Computed values

Within PBE, Tm2Fe15Ga2C3 [R-3m] is found to have an energy of formation of -0.14 eV/atom. Mg2AsCl [R3m] (+1.5% uniaxial strain along [0001]) was studied in PBE, where its lattice constant a equals 4.375 Å, its lattice constant c equals 20.02 Å, its density equals 2.386 g/cm³, its mean distance to the nearest neighbour equals 2.551 Å, its shortest distance from As to its first shell of neighbours equals 2.478 Å and its longest distance from As to its first shell of neighbours equals 2.542 Å. rhombohedral PbGe₄Se₃Te₂ [R3m] ((0001) biaxial strain, ε = +2.4%) was studied in r2SCAN, where its lattice constant a equals 4.206 Å, its lattice constant c equals 52.94 Å, its density equals 6.079 g/cm³, its mean distance to the nearest neighbour equals 2.803 Å, its shortest distance from Ge to its first shell of neighbours equals 2.722 Å and its longest distance from Ge to its first shell of neighbours equals 3.239 Å. Within PBEsol, orthorhombic TaWSi₄ [Cmmm] (-0.75% [001] uniaxial strain) is found to have a density of states within about 0.2 eV of the Fermi level of 0.238 states/eV per atom, an energy relative to the unstrained cell of 1.127 meV/atom and a uniaxial stress, positive in tension of -3.337 GPa. In the lab, unstrained Ta2O5 (phase not stated) shows a band gap of 4.0 eV. Within PW91, orthorhombic tantalum pentoxide [Cmmm] (+2.4% [010] uniaxial strain) is found to have a calculated band gap of 2.11 eV. Within PBEsol, monoclinic WMoO₆ [P2₁] (+2% biaxial (001) strain at constant perpendicular cell length) is found to have an energy relative to the unstrained cell of 4.165 meV/atom and a mean in-plane stress, positive in tension of 3.384 GPa. Within RPBE, tetragonal hafnium titanate [I4̄m2] is found to have a lowest optical phonon at the zone centre (negative if imaginary) of -182.8 cm⁻¹. Within r2SCAN, trigonal PtMoTe₄ [P3̄m1] (remark: doubtful) is found to have a density of states within about 0.2 eV of the Fermi level of 0.487 states/eV per atom. Within PET-OMat-S (machine-learned potential), thortveitite-type indium germanate [C2/m] (+0.5% [001] uniaxial strain) (remark: without LO-TO splitting) is found to have a top optical phonon of 951 cm-1. Pb5C3Ge2 [P3m1] was studied in PET-MAD-S 1.6 (machine-learned potential) (remark: without LO-TO splitting), where its top optical phonon equals 486 cm-1. AgBi2 [R-3m] was studied in PBE, where its volume equals 27.5 Å³/atom. As measured, ZrSiO4 (body-centred tetragonal, I41/amd) has a band gap of 6.5 eV (approximate). Within PBEsol, ZrSiO4 [P-4m2] is found to have a calculated band gap of 2.08 eV.